Within rev-vdW-DF2 on r²SCAN+rVV10 geometries, one NH3 molecule in C96H54 model of a-C:H at 36 at% H (lowest-energy solute site in one amorphous cell, centred 2.57 Å from the nearest atom of the solute-free host, minimum solute–host separation r(H–H) = 2.25 Å) (remark: not checked against measurements; the glass is a bond-switching model; for the intact gas, which may also react with the glass) is found to have a gas insertion energy E_ins (w.r.t. the free gas, negative for binding) of -0.45 eV.
Within DLPNO-CCSD(T)/CBS//B3LYP-D4 plus ωB97M-V/SMD solvation, the aqueous-phase reaction of HF, aided by H3O⁺, with the silicon nitride model compound Si(NH2)F2-NH2 to break the Si–N bond (associative route in 1 M pre-associated etchant with 3 extra explicit solvent waters) (remark: this method missed its lab check) is found to have a G(fifth intermediate, adduct) − G(separated reactants) at 25 °C of -128.7 kJ/mol, a relative Gibbs energy of transition state 5 (Si–N scission, 25 °C, separated reactants = 0) of -69.3 kJ/mol and a Gibbs energy ΔG of the post-reactive complex relative to the reactants at infinite separation (25 °C) of -155.3 kJ/mol.
Within r²SCAN-D4/SMD//B3LYP-D4, HF-mediated Si–N bond cleavage in the Si(OH)3-N(SiH3)2 cluster model of SiN_x in water (3 added explicit waters, c(etchant) = 1 mol/L, along the associative path) (remark: this method missed its lab check; the change with temperature is unreliable; ωB97M-V's Si-N barriers are far below those from measured etch rates) is found to have a log10(k_Eyring/s⁻¹) per bond at 80 °C with 1 mol/L etchant of 3.0.
Within r²SCAN + dilute-defect thermodynamics, Ni5Al3 [Cmmm] (0.2 at.% excess Ni, with the a axis shorter than b) (remark: this method missed its lab check on diffusion in compounds; a lower path may exist) is found to have a Q_eff for c-axis diffusion via divacancies at 300 °C, E_f + E_m of 3.64 eV and a Q_eff (Al interstitial, ∥ c, 300 °C), formation plus migration of 5.86 eV.
Within HSE06 hybrid DFT, AlN (wurtzite), Li content 12.5% and P content 12.5% of cation sites (cell and ions relaxed to zero stress, single Al36Li6P6N48 SQS cell) (remark: this method missed its lab check) is found to have a theoretical energy band gap (counting any defect levels) of 1.91 eV.
the *Si(CH3)2(OC(CH3)(CHC(CH3)(O))) → *acac + *Si(CH3)2 step on cobalt (0001) (acac: acetylacetonate) was studied in RPBE//rev-vdW-DF2 (remark: not checked against measurements), where its ΔE_rxn (species adsorbed separately) equals -0.02 eV.
Within HSE06 hybrid DFT, Fe replacing Ti in rutile TiO2 [#136] (charge +2, spin 2, about Cs symmetry, nucleus: O with 1 Fe at 1.85 Å and 2 Ti at 1.97 to 1.99 Å, 1.85 Å from the atom with the most spin) is found to have an isotropic hyperfine interaction with the oxygen-17 nucleus of 1.63 MHz, a ¹⁷O anisotropic hfi parameter (A∥ − a)/2 of 3.71 MHz, a ¹⁷O NQCC of -6.83 MHz, a quadrupole asymmetry parameter of 0.36, a site spin magnetisation (Voronoi-cell integration) of -0.038 electrons and a s-orbital spin population in the atom's PAW sphere of -0.001 electrons.
Within DD-r²SCAN, Os replacing Al in sapphire (Al2O3) (net spin moment: 2 μB for charge +3, 3 μB for charge +2) is found to have a total mass-weighted distortion ΔQ (+3/+2) of 1.16 amu^½ Å and a max. atomic displacement, +3/+2 of 0.13 Å.
Within HSE06 on r²SCAN geometries, an O atom (bonded to 2 In, 1 Ga and 1 Zn; 3.27 Å from the defect) at interstitial H (charge -1; as a hydroxyl; nearest metals Ga at 2.6 Å, Ga at 2.6 Å, Zn at 3.1 Å, Zn at 3.1 Å and Zn at 3.2 Å) in amorphous InGaZnO4 (cooled at 3 K/ps) (remark: such values missed their lab check; a learned potential made the glass; metals trap two of the electrons, and in HSE06 such forms are almost never as stable as charge +1; includes a lasting rearrangement of the glass) is found to have a ¹⁷O quadrupole coupling C_Q (eQV_zz/h) of 3.95 MHz.
Within HSE06 hybrid DFT, Rh replacing Mg in MgO (charge state +1) is found to have an interatomic separation r(Rh-O) for the 6 O atoms closest to Rh of 2.07 Å and a Rh–O stretching force constant for the 6 nearest O neighbors of 8.4 eV/Å².
the Sc + Ga system (two neutral atoms in free space) (lowest unrestricted SCF solution located) was studied in scalar-relativistic CCSD(T) (remark: unlike r2SCAN's), where its number of excess majority-spin electrons at a distance of 0.45 Å equals 0.00 and its number of excess majority-spin electrons at a distance of 2.2 Å equals 2.
The etch step (*O)2Si(OH)2 + HF(g) + H2O(g) → (*O)SiF(OH)2 + *OH + H2O(g) (HF breaking the Si-O back bond, with H2O as the proton's relay) on SiO2(0001) (α-quartz) with a surface hydroxyl density of 9.7 nm⁻² in the form of geminal silanols (1.44 nm² supercell) was studied in transition-state theory on ωB97M-V//r²SCAN+rVV10 with a CCSD(T) cluster correction (remark: r2SCAN+rVV10 missed its lab check on barriers; the products lie above the transition state), where its common logarithm of the elementary-step rate constant in s⁻¹ at 25 °C, referenced to the adsorbed state equals -15.0, its common logarithm of the elementary-step rate constant in s⁻¹ at 250 °C, referenced to the adsorbed state equals -3.8 and its common logarithm of the elementary-step rate constant in s⁻¹ at 600 °C, referenced to the adsorbed state equals 2.2.
gaseous RhCp(CO)(PH3) was studied in PBE0-D3(BJ), where its d_min(Rh-C), central atom to ligand equals 1.823 Å, its maximum Rh-C distance between the central atom and its ligands equals 2.300 Å, its d_Rh-P (central atom-ligand bond) equals 2.203 Å, its q_IAO of the central Rh equals 0.37 e and its Q_Bader of the central Rh equals 0.24 e.
the first transition state in the aqueous cleavage of the Si-O bond of Si(OH)3-OSO2OH (a cluster model of SiO2 in sulfuric acid) by water (3 further explicit waters, in pure water, associative path; at this point: Si-O forms) was studied in ωB97M-V/SMD//B3LYP-D4, where its Wiberg bond order between the central Si and the leaving O equals 0.60, its intrinsic atomic orbital partial charge on the central silicon atom equals 1.91 e, its leaving O atom charge (IAO) equals -0.95 e and its forming-bond Si–O Wiberg index equals 0.19.
Within harmonic transition-state theory on optB88-vdW//rev-vdW-DF2, the reaction CO* → C* + O* on Mo/Si-terminated tetragonal MoSi2(110) (remark: the same calculation in rev-vdW-DF2 missed its lab check on barriers; a much lower path may exist) is found to have a log10 of the rate constant of the forward reaction in s⁻¹ at 200 °C of -5.7, a log10 of the rate constant of the forward reaction in s⁻¹ at 300 °C of -2.7, a log10 of the rate constant of the forward reaction in s⁻¹ at 400 °C of -0.6, a log10 of the reverse rate constant in s⁻¹ at 300 °C, per site at unit coverages of -5.1 and a log10 of the reaction probability per incident gas molecule at 300 °C of -1.4.
the transfer of one hydrogen atom from adsorbed Mo(NH2)I3 to the Mo/N-terminated β-Mo2N(001) surface to leave adsorbed Mo(NH)I3 was studied in harmonic transition-state theory on optB88-vdW//rev-vdW-DF2 (remark: the same calculation in rev-vdW-DF2 missed its lab check on barriers; the program warned about an electronic state; close to its periodic image, so may depend on the cell's size), where its log10 of the rate constant of the forward reaction in s⁻¹ at 200 °C equals -0.3, its log10 of the rate constant of the forward reaction in s⁻¹ at 300 °C equals 2.1 and its log10 of the rate constant of the forward reaction in s⁻¹ at 400 °C equals 3.8.
HfCl4 adsorbed on a full inhibitor layer of acetic acid (bound by AcOH → C2H3O2* + ½ H2; 7.4 per nm²), less one molecule per cell, on bare (110) face of tungsten (10 Pa gas pressure, 1.48 nm² cell) was studied in transition-state theory on r²SCAN+rVV10 (remark: not checked against measurements; a better pose may have been missed; with estimated vibrations), where its log10 θ_eq of the intact molecule at 250 °C, neglecting reactions equals -9.9.
A surface O atom (bonded to 3 Hf, and to Hf of the adsorbate; 1.2 Å below the adsorbate-free surface's top heavy atom) beside reacted HfCl4 (split into Cl3Hf (on Hf and O) and Cl (on Hf)) on hydroxylated (-111) surface of monoclinic HfO2 with 2.3 terminal and 2.3 bridging OH groups per nm² (0.76 nm⁻² coverage) was studied in HSE06 ΔSCF on r²SCAN+rVV10 geometries (remark: its lab check passed, but had no case like this; other products may be lower), where its BE(O 1s) relative to E_vac of the surface prior to adsorption (single-line experimental calibration) equals 535.05 eV and its O 1s relative binding energy (substrate line set to zero) equals -0.15 eV.
Within LDA on r²SCAN geometries, shear displacement of 1/6[11-2] across the (111) slip plane in AlN [#216] (glide-set slip next to an existing ISF, twinning path) (remark: not checked against measurements) is found to have a γ_usf above the defect-free crystal, relaxed only along the plane normal of 2224 mJ/m² and a γ at the end point of the slip curve, zero at the perfect crystal, atoms relaxed only perpendicular to the slip plane of -161 mJ/m².
Within r2SCAN meta-GGA, Zn-site Co at the (111) ISF in ZnTe [#216] (charge state 0) is found to have a net atomic charge of Co from Bader analysis, site nearest the fault plane of 0.61 e, a shortest interatomic distance from Co at the site adjacent to the fault plane (closest site) of 2.606 Å, a Bader charge of Co far from the fault of 0.60 e, a d_NN(Co) far from the fault of 2.604 Å and a relaxation volume Ω_rel in the bulk-like region distant from the fault of -3.7 Å³.
Within RPBE//r²SCAN+rVV10, the reaction Zr(Me2amd)* + 3 F* → Zr vacancy + ZrF3(Me2amd)(g) (Me2amd = N,N'-dimethylacetamidinate) at a top Zr atom (originally bonded to 6 F) on β-ZrF4(100) (1.54 nm² cell) (remark: not checked against measurements) is found to have a ΔE_des of the etch product of 0.44 eV.
Within r²SCAN + transition-state theory, H_i in a-In-Ga-Zn-O (In:Ga:Zn = 2:2:1) (mean over samples) (remark: a learned potential made the glass; the activation energy is too high, to judge by measurements) is found to have a log₁₀ D_eff (cm² s⁻¹) at 100 °C, accounting for trapping in charge state -1, with the Fermi level at the conduction-band minimum of -17.9, a log₁₀ D_eff (cm² s⁻¹) at 200 °C, accounting for trapping in charge state -1, with the Fermi level at the conduction-band minimum of -14.5, a log₁₀ D_eff (cm² s⁻¹) at 300 °C, accounting for trapping in charge state -1, with the Fermi level at the conduction-band minimum of -12.2 and a log₁₀ D_eff (cm² s⁻¹) at 400 °C, accounting for trapping in charge state -1, with the Fermi level at the conduction-band minimum of -10.6.
Within r²SCAN+rVV10, single Re atom on freestanding pristine monolayer 1T-ZrS2 (remark: this method missed its lab check; may not be converged; a second code binds it more weakly) is found to have an adsorption energy at the most stable site, relative to the isolated atom (positive = bound) of 4.36 eV and a penetration transition-state energy vs. free atom of -2.58 eV.
Within r²SCAN+rVV10, a shorted capacitor of polar (Pca21) Hf0.5Zr0.5O2 (001) on Ti-ended TiN(111) and under W(110) (8 cation planes thick, ordered alloy, rock-salt TiN and bcc W strained to fit the film, abrupt single-domain model, polarization counted from cubic fluorite) (remark: not checked against measurements) is found to have a lower principal strain of the bottom electrode to fit the film (positive if tensile) of 1.2 %, a higher principal strain of the bottom electrode to fit the film (positive if tensile) of 1.4 %, a lower principal strain of the top electrode to fit the film (positive if tensile) of 0.3 % and a higher principal strain of the top electrode to fit the film (positive if tensile) of 2.1 %.